Relaxed structures from a DFT study of Mg on Al's site next to Mg on Al's site in AlN (P63mc)

They can include metastable forms and reference structures, such as a clean host or a free molecule. Learned potentials proposed many of the starting structures, and made any amorphous part.

A periodic cell (Al148Mg2N150, charge -1, net moment 1 μB), relaxed in r2SCAN:
300
Lattice="15.5355 0 0 -7.7677 13.4541 0 0 0 14.9367" pbc="T T T"
Al -0.002 1.794 0.001
Al 3.105 1.794 0.001
Al 6.212 1.794 0.001
Al 9.319 1.794 0.004
Al 12.427 1.794 0.001
Al 1.551 4.484 -0.001
Al 4.659 4.485 0.001
Al 7.766 4.485 0.003
Al 10.873 4.485 0
Al 3.105 7.174 -0.001
Al 6.212 7.175 0.004
Al 9.32 7.176 0
Al 1.547 9.864 0.021
Al 4.659 9.867 0.004
Al 7.766 9.866 0.001
Al -6.216 12.557 0.001
Al -3.11 12.557 -0.001
Al -0.003 12.558 -0.001
Al 3.106 12.557 0.004
Al 6.212 12.557 0.005
N -0.002 1.792 1.9
N 3.104 1.793 1.898
N 6.21 1.795 1.898
N 9.318 1.794 1.902
N 12.427 1.793 1.898
N -1.557 4.476 1.891
N 1.551 4.478 1.895
N 4.659 4.482 1.898
N 7.765 4.484 1.901
N 10.871 4.483 1.899
N -3.114 7.173 1.89
N -0.006 7.163 1.884
N 3.107 7.167 1.89
N 6.212 7.174 1.902
N 9.318 7.175 1.899
N -4.671 9.869 1.891
N -1.569 9.869 1.884
N 1.544 9.862 1.931
N 4.664 9.869 1.896
N 7.766 9.867 1.898
N -6.218 12.558 1.9
N -3.115 12.559 1.895
N -0.009 12.563 1.89
N 3.111 12.56 1.896
N 6.213 12.557 1.903
Al 1.551 0.897 2.49
Al 4.658 0.896 2.49
Al 7.762 0.897 2.495
Al 10.874 0.897 2.495
Al 13.979 0.897 2.492
Al -0.003 3.588 2.49
Al 3.104 3.587 2.49
Al 6.211 3.587 2.492
Al 9.319 3.587 2.493
Al 12.426 3.586 2.49
Al -1.561 6.272 2.484
Al 1.55 6.277 2.485
Al 4.657 6.276 2.495
Al 7.765 6.278 2.493
Al 10.872 6.278 2.49
Al -3.117 8.968 2.484
Al -0.032 8.952 2.512
Al 3.116 8.959 2.505
Al 6.213 8.97 2.495
Al 9.318 8.97 2.49
Al -4.663 11.659 2.49
Al -1.557 11.66 2.485
Al 1.548 11.675 2.505
Al 4.656 11.659 2.496
Al 7.765 11.66 2.492
N 1.551 0.896 4.39
N 4.654 0.901 4.388
N 7.752 0.921 4.392
N 10.884 0.919 4.391
N 13.982 0.897 4.392
N -0.003 3.583 4.39
N 3.106 3.582 4.388
N 6.212 3.588 4.39
N 9.318 3.59 4.391
N 12.421 3.582 4.386
N -1.586 6.241 4.37
N 1.56 6.266 4.375
N 4.673 6.255 4.392
N 7.767 6.276 4.391
N 10.865 6.274 4.388
N -0.141 8.889 4.373
N 3.216 8.903 4.371
N -3.157 8.962 4.37
N 6.237 8.967 4.391
N 9.312 8.968 4.386
N -4.667 11.662 4.39
N -1.562 11.673 4.375
N 4.661 11.661 4.396
N 7.767 11.662 4.392
N 1.549 11.789 4.371
Mg 1.524 9.85 4.913
Al -0.001 1.793 4.981
Al 3.104 1.793 4.981
Al 6.205 1.799 4.981
Al 9.318 1.794 4.978
Al 12.43 1.798 4.982
Al -1.563 4.473 4.982
Al 1.553 4.483 4.981
Al 4.66 4.476 4.981
Al 7.765 4.484 4.979
Al 10.873 4.484 4.978
Al -0.027 7.137 4.974
Al -3.111 7.174 4.971
Al 3.117 7.162 4.978
Al 6.212 7.174 4.978
Al 9.318 7.176 4.978
Al -4.676 9.865 4.982
Al -1.602 9.863 4.974
Al 4.674 9.856 4.979
Al 7.771 9.867 4.982
Al -6.216 12.558 4.981
Al -3.11 12.559 4.981
Al -0.008 12.574 4.978
Al 3.104 12.576 4.979
Al 6.212 12.557 4.982
N -0.002 7.024 6.833
N -1.686 9.942 6.833
N -0.001 1.789 6.881
N 3.104 1.793 6.881
N 6.208 1.801 6.883
N 9.319 1.798 6.883
N 12.43 1.796 6.883
N -1.57 4.454 6.881
N 1.567 4.456 6.88
N 4.663 4.478 6.883
N 7.766 4.485 6.881
N 10.871 4.483 6.881
N -3.111 7.174 6.876
N 3.115 7.163 6.887
N 6.216 7.173 6.883
N 9.317 7.174 6.881
N -4.696 9.869 6.881
N 4.696 9.869 6.885
N 7.769 9.869 6.883
N -6.219 12.56 6.881
N -3.126 12.585 6.88
N -0.008 12.572 6.887
N 3.126 12.588 6.885
N 6.217 12.559 6.884
N 1.688 9.945 7.014
Mg -0.052 8.94 7.4
Al 1.553 0.897 7.469
Al 4.655 0.905 7.472
Al 7.76 0.905 7.47
Al 10.879 0.914 7.473
Al 13.982 0.898 7.47
Al -0.001 3.586 7.464
Al 3.11 3.58 7.472
Al 6.214 3.589 7.472
Al 9.319 3.591 7.469
Al 12.422 3.583 7.472
Al -1.552 6.257 7.456
Al 1.547 6.258 7.458
Al 4.663 6.269 7.47
Al 7.768 6.277 7.469
Al 10.877 6.281 7.465
Al 3.175 8.947 7.492
Al -3.126 8.983 7.456
Al 6.23 8.966 7.473
Al 9.313 8.968 7.472
Al -4.663 11.662 7.464
Al -1.576 11.666 7.458
Al 1.567 11.731 7.492
Al 4.662 11.662 7.47
Al 7.768 11.661 7.47
N 1.553 0.897 9.371
N 4.659 0.902 9.373
N 7.766 0.904 9.373
N 10.876 0.905 9.375
N 13.981 0.898 9.372
N 0 3.586 9.368
N 3.11 3.585 9.373
N 6.215 3.589 9.373
N 9.32 3.59 9.371
N 12.425 3.588 9.373
N -1.554 6.276 9.367
N 1.56 6.272 9.37
N 4.666 6.275 9.373
N 7.769 6.278 9.371
N 10.874 6.279 9.368
N -3.111 8.971 9.367
N 3.128 8.964 9.392
N 6.221 8.968 9.375
N 9.319 8.968 9.373
N -4.663 11.662 9.368
N -1.557 11.671 9.37
N 1.558 11.683 9.392
N 4.662 11.662 9.375
N 7.768 11.66 9.371
N 0.017 8.98 9.471
Al -3.103 7.179 9.949
Al 0 1.795 9.957
Al 3.106 1.794 9.961
Al 6.212 1.796 9.96
Al 9.32 1.797 9.96
Al 12.43 1.798 9.962
Al -1.553 4.488 9.954
Al 1.554 4.484 9.955
Al 4.661 4.483 9.96
Al 7.768 4.486 9.96
Al 10.874 4.488 9.958
Al 0.006 7.178 9.951
Al 3.107 7.168 9.963
Al 6.216 7.174 9.96
Al 9.323 7.175 9.958
Al -4.659 9.867 9.954
Al -1.55 9.872 9.951
Al 1.563 9.873 9.96
Al 4.672 9.869 9.969
Al 7.771 9.867 9.962
Al -6.214 12.558 9.957
Al -3.109 12.559 9.955
Al -0.007 12.563 9.963
Al 3.115 12.567 9.969
Al 6.216 12.559 9.959
N -0.001 1.793 11.858
N 3.105 1.794 11.86
N 6.213 1.796 11.86
N 9.321 1.796 11.86
N 12.429 1.795 11.861
N -1.555 4.482 11.856
N 1.554 4.481 11.857
N 4.661 4.484 11.86
N 7.767 4.485 11.86
N 10.873 4.485 11.858
N -3.109 7.176 11.853
N 0.001 7.167 11.862
N 3.109 7.175 11.864
N 6.215 7.175 11.86
N 9.32 7.175 11.858
N -4.664 9.868 11.856
N -1.561 9.873 11.862
N 1.57 9.877 11.869
N 4.666 9.868 11.867
N 7.768 9.868 11.861
N -6.216 12.558 11.858
N -3.111 12.561 11.857
N 0 12.56 11.864
N 3.111 12.563 11.867
N 6.215 12.559 11.859
Al 1.552 0.897 12.448
Al 4.659 0.897 12.448
Al 7.767 0.899 12.449
Al 13.982 0.898 12.449
Al -0.001 3.588 12.445
Al 3.106 3.588 12.448
Al 6.213 3.588 12.45
Al 9.321 3.589 12.45
Al 12.428 3.589 12.446
Al -1.554 6.279 12.442
Al 1.553 6.276 12.446
Al 4.661 6.278 12.449
Al 7.768 6.279 12.45
Al 10.875 6.28 12.445
Al -3.108 8.97 12.442
Al 0.005 8.973 12.426
Al 9.322 8.97 12.446
Al -4.662 11.661 12.445
Al -1.557 11.662 12.446
Al 7.768 11.661 12.449
Al 10.875 0.901 12.452
Al 3.108 8.972 12.455
Al 6.217 8.969 12.452
Al 1.556 11.662 12.455
Al 4.662 11.662 12.452
N 1.551 0.897 14.347
N 4.659 0.898 14.346
N 7.766 0.9 14.346
N 10.873 0.899 14.349
N 13.981 0.896 14.348
N -0.002 3.586 14.343
N 3.106 3.587 14.346
N 6.213 3.588 14.348
N 9.319 3.588 14.349
N 12.425 3.587 14.345
N -1.558 6.276 14.34
N 1.554 6.275 14.343
N 4.662 6.277 14.346
N 7.766 6.278 14.349
N 10.871 6.277 14.344
N -3.112 8.968 14.34
N 0 8.971 14.338
N 6.214 8.968 14.349
N 9.318 8.969 14.345
N -4.664 11.661 14.343
N -1.557 11.663 14.343
N 4.661 11.661 14.349
N 7.766 11.661 14.348
N 3.105 8.97 14.355
N 1.553 11.66 14.355
Al -1.555 4.484 14.933
Al -3.109 7.175 14.932
Al -0.003 7.176 14.929
Al -4.663 9.867 14.933
Al -1.555 9.865 14.929
